Calculated properties

pyrite-type PdSe2, (001) face, 9.4 Å thick
functional: PBE
mean NN distance: 2.474 angstrom
film thickness measured between the outermost atomic centers: 7.878 angstrom
minimum interatomic distance: 2.401 angstrom

Ge3N8Si3 [C2, No. 5]
functional: PET-OMat-S (machine-learned potential)
Hill-averaged shear modulus GH: 127.4 GPa
VRH-averaged elastic modulus E: 319.2 GPa
highest phonon frequency at q = 0 for the cell used in the calculation: 892.9 cm^-1
enthalpy of mixing ΔH_mix from the I-43d end members Ge3N4 and Si3N4: 0.800 meV per atom

AsPTa2 [Imm2, No. 44], (010) face, 10.1 Å thick
functional: LDA
N(E) within ~0.2 eV of EF: 0.482 states/eV per atom

IrMoO5 [Amm2, No. 38], neutral missing molybdenum atom, +1.2% biaxial epitaxial strain on (001) (ordered-phase indexing), 28-atom simulation cell
functional: PBEsol
N(E) within ~0.4 eV of EF: 0.484 states/eV per atom

Zn2SeTe [P3m1]
functional: PBEsol
electron effective mass: 0.09 mₑ

CrSi [P213], (001) surface, 4.5 Å film
functional: PBE
work function: 4.55 eV
lab value: CrSi (P213): work function = 3.47 eV (298 K)

O4SiTi [F-43m, No. 216], aluminum atom occupying a silicon lattice site, 25% Al doping
functional: PBE
net spin magnetization integrated over the cell: 0.995 μB
highest spin magnetic moment among all atomic sites: 0.083 μB

Cd3Te4Zn [Cm, No. 8]
functional: PBEsol
ΔEf: -0.37 eV/atom

PdPtS2Se2 [P-1, No. 2]
functional: PBEsol
density: 6.907 g/cc
mean NN distance: 2.283 angstrom
cell parameter a: 5.547 angstrom
b-axis lattice constant: 5.651 angstrom
unit-cell parameter c: 8.037 angstrom
average distance d_avg from Pd to the 4 nearest atoms: 2.375 angstrom

Sr2ZrTiO6 [I4/m]
functional: vdW-DF-C09
calculated band gap: 2.58 eV

NbO [Pm-3m, No. 221], boron atom occupying an oxygen lattice site, 1-in-12 replacement
functional: r2SCAN
N(E) within ~0.4 eV of EF: 0.288 states/eV per atom

GeO4Si [P2_1, No. 4], (001) face, 7.0 Å thick
functional: PBEsol
mean NN distance: 1.628 angstrom
film thickness measured between the outermost atomic centers: 6.516 angstrom
minimum interatomic distance: 1.622 angstrom

HfTaSe4 [C2/m], sheet, 2 layers
functional: PBE+D3(BJ)
remark: doubtful
N(E) within ~0.2 eV of EF: 0.383 states/eV per atom

CGeSi2 [Pmn2_1, No. 31], (100) face, 3.4 Å thick
functional: PET-OMAD-S (machine-learned potential)
surface energy γ: 1.05 J m-2

Ge2Si2TaTi [C2, No. 5], (100) face, 8.5 Å thick
functional: PBEsol
work function: 4.35 eV

CoNiSi4 [C2/m, No. 12], (001) face, 6.4 Å thick
functional: PBEsol
work function: 4.99 eV